Relaxed structures from a DFT study of the aqueous equilibrium [Rh(H2O)6]³⁺ + C3H3N2⁻ ⇌ [Rh(C3H4N2)(OH)(H2O)4]²⁺ + H2O; ligand, in any protonation state: imidazole

They can include metastable forms and fragments. Learned potentials proposed many of the starting structures.

A dissolved species (3 C, 13 H, 2 N, 5 O and 1 Rh atoms, charge +2, singlet), relaxed in B3LYP-D4 in a continuum of water:
24
pbc="F F F"
Rh -0.15 -0.104 0.958
C 0.189 0.787 -3.097
C -0.125 1.115 -1.804
N 0.115 0.005 -1.014
C 0.562 -0.972 -1.802
N 0.616 -0.521 -3.066
H 0.146 1.362 -4.018
H -0.498 2.047 -1.391
H 0.843 -1.974 -1.487
O -1.959 0.848 0.745
O 0.8 1.781 1.271
O -0.972 -1.886 0.835
O 1.677 -1.028 1.145
O -0.493 -0.194 3.037
H -1.541 -1.917 0.05
H 2.042 -0.949 2.046
H -2.586 0.343 0.196
H 0.206 2.535 1.109
H 0.304 -0.058 3.579
H 0.924 -1.07 -3.868
H 1.579 -1.986 0.985
H -0.842 -1.066 3.294
H 1.568 1.931 0.693
H -2.405 0.972 1.603

A dissolved species (3 C, 13 H, 2 N, 5 O and 1 Rh atoms, charge +2, singlet), relaxed in B3LYP-D4 in a continuum of water:
24
pbc="F F F"
Rh -0.233 -0.025 0.953
C 1.093 0.02 -2.996
C 1.298 -0.115 -1.648
N 0.08 0.056 -1.013
C -0.841 0.288 -1.946
N -0.251 0.272 -3.154
H 1.775 -0.04 -3.838
H 2.212 -0.32 -1.098
H -1.899 0.465 -1.775
O -1.369 1.685 0.834
O 1.489 1.168 1.362
O -1.883 -1.069 0.731
O 0.935 -1.713 1.049
O -0.602 -0.078 3.029
H -1.764 -1.696 0
H 0.955 -2.092 1.946
H -2.275 1.458 0.552
H 1.564 1.948 0.785
H 0.193 -0.207 3.576
H -0.732 0.425 -4.039
H 0.606 -2.427 0.473
H -1.209 -0.802 3.265
H 2.325 0.683 1.249
H -1.468 2.116 1.703

A dissolved species (3 C, 13 H, 2 N, 5 O and 1 Rh atoms, charge +2, singlet), relaxed in B3LYP-D4 in a continuum of water:
24
pbc="F F F"
Rh -0.3 -0.874 0.107
C 1.855 2.63 -0.58
C 1.777 1.278 -0.372
N 0.442 0.945 -0.231
C -0.275 2.062 -0.349
N 0.559 3.094 -0.56
H 2.705 3.288 -0.738
H 2.567 0.535 -0.317
H -1.357 2.142 -0.287
O -1.847 -0.461 -1.179
O -1.04 -2.811 0.497
O -1.477 -0.116 1.716
O 0.729 -1.666 -1.37
O 1.271 -1.26 1.375
H -0.993 0.504 2.29
H -2.01 -2.877 0.441
H 2.024 -1.617 0.866
H 1.008 -0.964 -1.978
H -2.715 -0.724 -0.823
H 0.268 4.063 -0.683
H -0.699 -3.452 -0.152
H -1.74 -0.956 -2.013
H 1.05 -1.946 2.031
H -1.803 -0.815 2.309

A dissolved species with 12 outer waters (3 C, 37 H, 2 N, 17 O and 1 Rh atoms, charge +2, singlet), relaxed in B3LYP-D4 in a continuum of water:
60
pbc="F F F"
Rh -0.133 -0.569 -0.058
C 0.615 0.026 -4.109
C 0.164 0.439 -2.883
N 0.323 -0.607 -1.995
C 0.853 -1.631 -2.658
N 1.039 -1.273 -3.94
H 0.667 0.534 -5.067
H -0.255 1.393 -2.579
H 1.106 -2.603 -2.244
O -1.978 0.11 -0.595
O 0.573 1.361 0.202
O -0.796 -2.472 -0.138
O 1.773 -1.255 0.38
O -0.574 -0.463 2.021
H -1.438 -2.574 -0.856
H 2.021 -0.957 1.3
H -2.71 -0.58 -0.569
H 0.038 2.1 -0.192
H 0.289 -0.354 2.495
H 1.434 -1.874 -4.662
H 1.786 -2.26 0.37
H -0.972 -1.325 2.326
H 1.508 1.519 -0.113
H -2.32 0.923 -0.129
O -3.912 -1.66 -0.638
H -4.721 -1.278 -1.013
H -4.161 -1.959 0.275
O 3.313 2.104 2.131
H 3.235 2.177 1.153
H 2.916 2.917 2.479
O 2.016 -0.169 2.787
H 2.482 0.696 2.619
H 2.462 -0.587 3.538
O 3.723 -0.457 -1.494
H 3.092 -0.828 -0.84
H 4.599 -0.742 -1.193
O 1.436 -3.841 0.084
H 1.413 -4.383 0.887
H 0.5 -3.52 -0.055
O 1.622 3.565 -2.457
H 1.834 4.51 -2.488
H 0.743 3.519 -2.035
O 2.999 2.02 -0.633
H 3.36 1.206 -1.061
H 2.654 2.608 -1.347
O -0.791 3.479 -0.763
H -1.656 3.199 -0.375
H -0.533 4.26 -0.25
O -4.416 -2.542 1.89
H -4.736 -1.839 2.476
H -3.471 -2.683 2.147
O -1.732 -2.838 2.264
H -1.413 -2.861 1.307
H -1.318 -3.587 2.718
O -2.102 1.667 2.992
H -1.486 2.287 3.412
H -1.543 0.916 2.689
O -2.893 2.341 0.528
H -3.848 2.494 0.469
H -2.68 2.206 1.491
